Simulation summary

formula, symmetry, functional, result
Nb4Ge2C, Pbam, r2SCAN, E_f -0.5 eV atom⁻¹
C12H30I4N2, C2/m, r²SCAN+rVV10, mean C Bader volume 8.6 Å^3; mean H Bader volume 6.5 Å^3; mean N Bader volume 7.3 Å^3; mean I Bader volume 50.7 Å^3